First-principles data

We ran ωB97M-V/SMD//B3LYP-D4 on the aqueous ZrF$_3$-OZr(OH)$_3$ + H$_3$PO$_4$ reaction (Zr–O cleavage, ZrO$_2$ cluster model) (3 added explicit waters, c(etchant) = 1 mol/L, via initial addition of the new group to the metal) (remark: this method missed its lab check; the change with temperature is unreliable; the metal has fewer neighbors than in many solids, so may react far more easily than its film; the metal may hold too few waters; ωB97M-V's barriers on metals are below measured ones; forms with a further bridge, which can be much lower, were left out) and found that its Gibbs energy barrier at 80 °C (largest rise from the reactants or any minimum reached first) is 43.9 kJ/mol, its log10 of the Eyring rate per bond in s⁻¹ (80 °C, 1 mol/L of etchant) is 6.4, its Gibbs energy barrier at 160 °C (largest rise from the reactants or any minimum reached first) is 45.2 kJ/mol and its log10 of the Eyring rate per bond in s⁻¹ (160 °C, 1 mol/L of etchant) is 7.5.
When interstitial Cu in Mg3CdTe4 [P-43m] (an ordered alloy) is calculated with r2SCAN+rVV10 with HSE06 band edges (remark: a lower state may be missing; a further charge may be stable), the highest stable charge is 1 e and the lowest stable charge is -1 e.
When a Ga atom (bonded to 5 O; to 6 O without the defect; 1.83 Å from the defect) at an O vacancy (charge +2; the missing O was bonded to 3 Ga; nearest metals Ga at 1.8 Å, Ga at 2.1 Å, Ga at 2.8 Å, In at 3.1 Å and Ga at 3.5 Å) in amorphous In-Ga oxide (In:Ga = 1:2) is calculated with DFT-r2SCAN (remark: not checked against measurements; a learned potential made the glass; without the cell's charged background, about 0.2 eV higher per unit of positive charge; with the core hole its sign may differ), the initial-state Ga 1s binding-energy shift (relative to its element's mean in the defect-free film) is 0.06 eV and the initial-state Ga 1s binding-energy shift (relative to the same atom without the defect) is 0.32 eV.
When the Ti$_{Hf}$ defect in ferroelectric orthorhombic HfO$_2$ (charge -2, spin 1, about C1 symmetry, nucleus: Hf with 7 O at 2.06 to 2.23 Å, 3.38 Å from the atom with the most spin) is calculated with DD-PBE0 on HSE06 geometries (remark: hardly checked against measurements for such a metal; the electron may be partly the host's own; the isotropic part lacks core polarization), the isotropic ¹⁷⁷Hf hyperfine coupling a is 3.56 MHz and the axial ¹⁷⁷Hf hyperfine coupling b (A∥ = a + 2b) is -0.13 MHz.
We ran PBEsol on r2SCAN+rVV10 geometries on a freestanding (100)-oriented tetragonal Hf$_{0.5}$Zr$_{0.5}$O$_2$ (P42/nmc) thin film with a thickness of 8 cation layers (orientation given in the axes of a 3.6 × 3.6 × 5.2 Å cell, Hf planes alternating with Zr planes, 1 HCl per surface, in-plane cell area 37 Å²) (remark: not checked against measurements; sensitive to the arrangement of H) and found that its magnitude of the difference between its faces' vacuum levels is 0.00 eV.
We ran DFT-r2SCAN on wurtzite GaN with Lu on 33.3% of the cation sites ((0001) film at +1% biaxial strain, one quasi-random Ga32Lu16N48 cell, uniform polarization reversal through the layered hexagonal structure) (remark: not checked against measurements) and found that its switching barrier is 296.8 meV per formula unit, its energy of the reversed state relative to the start, with the dopants left in place is 1.4 meV per formula unit and its spontaneous polarization (half the charge switched along c) is 106.2 μC/cm².
When the Si$_{Te}$ defect in sphalerite ZnTe (defects of charge -2 at 1 × 10²⁰ cm⁻³, no scattering by free electrons or holes) is calculated with PBEsol (partly with r2SCAN force constants) + T-matrix and Boltzmann transport (remark: the same calculation in r2SCAN missed its lab check on dopants that give free carriers; the defect's scattering is probably a little low; the change in the bonds probably reaches beyond the atoms calculated), the lattice thermal conductivity at 300 K (with only the defect's force-constant change) is 17.2 W/(m K).
We ran RPBE//rev-vdW-DF2 on CHOH adsorbed on Ir(111) precovered with 1.9 hfac per nm² (1.61 nm² cell, hfac: hexafluoroacetylacetonate) (remark: the same calculation in rev-vdW-DF2 missed its lab check on clean surfaces; the clean surface's cell may differ in width) and found that its change in adsorption energy from the clean surface (positive if weaker) is 0.56 eV.
We ran DFT-r2SCAN on an O atom (bonded to 2 In, 1 Ga and 1 Zn; 2.64 Å from the defect) at interstitial H (charge +1; as a hydroxyl; nearest metals In at 2.7 Å, Zn at 2.9 Å, In at 3.0 Å, Zn at 3.0 Å and In at 3.0 Å) in amorphous multicomponent oxide with In, Ga and Zn cations in a mole ratio of 2:2:1 (remark: not checked against measurements; a learned potential made the glass; includes a lasting rearrangement of the glass; without the cell's charged background, about 0.2 eV higher per unit of positive charge; with the core hole its sign may differ) and found that its initial-state O 1s binding-energy shift (relative to its element's mean in the defect-free film) is 0.09 eV and its initial-state O 1s binding-energy shift (relative to the same atom without the defect) is 0.14 eV.
We ran rev-vdW-DF2 on the conversion of surface-bound HCOOH to surface-bound CHOH and one O adatom on Mo(110) with acac preadsorbed at an areal density of 2.3 nm⁻² (1.75 nm² cell, acac: acetylacetonate) (remark: this method missed its lab check on clean surfaces' barriers; the layer has a lower arrangement that the search missed; any barrier to entering the layer is left out) and found that its energy of the transition state relative to the gas-phase reactant is -1.07 eV.
When an N atom (bonded to H and 2 C, and to Si of the surface) of intact adsorbed HNMe2 on amorphous SiO2 with 4.1 F per nm² (coverage 0.69 per nm²) is calculated with PBEsol ΔSCF on r2SCAN+rVV10 geometries (remark: its lab check passed, but had no case like this; one small patch, and a learned potential made the glass; the surface is metastable, as it has a lower form), the core-level N 1s binding energy (from the vacuum level of the adsorbate-free surface, calibrated to one measured line) is 407.01 eV.
We ran r2SCAN ΔSCF on r2SCAN+rVV10 geometries on an O atom (in C2H3O2; bonded to C, and to La of the surface; accepting an H bond from O; one of 2 alike) of reacted acetic acid (split into C2H3O2 (on La) and H (on O)) on hydroxylated hexagonal La$_2$O$_3$(0001) (10.0 OH/nm²) (coverage = 0.83/nm2) (remark: its lab check passed, but had no case like this; one of several forms of this termination; the surface is metastable, as it has a lower form; the substrate's O line converged slowly; other products may be lower) and found that its initial-state part of the O 1s shift (relative to the substrate's own line) is 1.74 eV.
We ran B2GP-PLYP-D3(BJ)//ωB97X-D3(BJ) on the gas-phase ion-pair formation e⁻ + Y(allyl)3 → Y(allyl)2⁺ + allyl⁻ + e⁻ (remark: not checked against measurements) and found that its thermochemical threshold energy at 0 K is 7.81 eV.
When hydrogen diffusion along the (11$\bar{2}$1)[1$\bar{1}$00] symmetric tilt grain boundary in hexagonal close-packed ruthenium is calculated with DFT-r2SCAN (remark: this method missed its lab check), the migration barrier of the interstitial H (along [1-100]) is 0.48 eV and the migration barrier of the interstitial H (along [11-2-6]) is 0.48 eV.
When Al/P-codoped Hf$_{0.5}$Zr$_{0.5}$O$_2$ in the antipolar Pbca phase, 6.25 cation% Al and 6.25 cation% P (fully relaxed, single Hf$_{14}$Zr$_{14}$Al$_2$P$_2$O$_{64}$ SQS) is calculated with DFT-r2SCAN (remark: not checked against measurements), the computed band gap (counting any defect levels) is 3.93 eV.
We ran r2SCAN ΔSCF on the Ge$_{Al}$–Y$_{Al}$ pair in alpha-Al$_2$O$_3$ [R$\bar{3}$c, #167] (charge +1, atom: Y with 9 O at 2.05 to 2.99 Å, part of the defect) (remark: such values missed their lab check, which had only other elements) and found that its core-level Y 3d binding-energy shift (relative to Y on Al's site at charge 0) is 0.54 eV, its initial-state part of the Y 3d shift (relative to Y on Al's site at charge 0) is 0.58 eV and its final-state (screening) part of the Y 3d shift (relative to Y on Al's site at charge 0) is -0.04 eV.